We ran DFT-r2SCAN on MgInGaF6 [P312] (remark: signs depend on the cell's orientation) and found that its e14 is -0.03 C/m2 and its e22 is -0.12 C/m2. We ran DFT-r2SCAN on La2Bi2Ti3O12 [Fmm2] (remark: signs depend on the cell's orientation) and found that its e15 is 4.53 C/m2, its e24 is -0.33 C/m2, its e31 is 3.05 C/m2, its e32 is 1.63 C/m2 and its e33 is 3.82 C/m2. When SrWON2 [P1] is calculated with DFT-r2SCAN (remark: signs depend on the cell's orientation), the e11 is -0.27 C/m2, the e12 is 0.42 C/m2, the e13 is 0.66 C/m2, the e14 is -0.35 C/m2, the e15 is -3.76 C/m2 and the e16 is -0.46 C/m2. When Zn2MnSe3 [Cc] is calculated with r2SCAN and PBEsol+U (remark: signs depend on the cell's orientation), the e31 is -0.02 C/m2, the e32 is -0.03 C/m2, the e33 is 0.04 C/m2 and the e35 is 0.01 C/m2. We ran r2SCAN+U and HSE06 on BaNiFeF7 [Cc] (remark: signs depend on the cell's orientation) and found that its e31 is 0.12 C/m2, its e32 is -0.15 C/m2, its e33 is -0.17 C/m2 and its e35 is -0.01 C/m2. When ordered Mg0.25Zn0.75Se [P-43m] is calculated with DFT-r2SCAN (remark: signs depend on the cell's orientation), the e14 is 0.06 C/m2. We ran DFT-r2SCAN on hexagonal SrAl2O4 [P6_3] (remark: signs depend on the cell's orientation) and found that its e14 is 0.10 C/m2, its e15 is -0.01 C/m2, its e31 is -0.01 C/m2 and its e33 is 0.02 C/m2. When Janus SnSeS [P3m1] is calculated with r2SCAN+rVV10 and r2SCAN (remark: signs depend on the cell's orientation), the e15 is -0.05 C/m2, the e22 is 0.15 C/m2, the e31 is 0.00 C/m2 and the e33 is -0.07 C/m2.